crystal & symmetry & method & computed band gap [eV] \\
\hline
UK$_2$Te$_3$ & C2/m & HSE06 hybrid DFT & 2.05 \\
V$_2$AgAsO$_8$ & P-3m1 & HSE06 hybrid DFT & 3.47 \\
C12H15ClN4O3 & P-1 & HSE06 hybrid DFT & 2.65 \\
Ag$_3$ClF$_2$ & Pmmn & HSE06 hybrid DFT & 1.54 \\
Se$_2$S & C2 & HSE06 hybrid DFT & 2.05 \\
LuSrGe$_4$N$_7$ & P6$_3$mc & HSE06 hybrid DFT & 2.95 \\
KMoS$_2$O$_8$ & P-3 & r2SCAN+U & 4.35 \\
UMgBa$_2$S$_6$ & P2$_1$/c & HSE06 hybrid DFT & 2.03 \\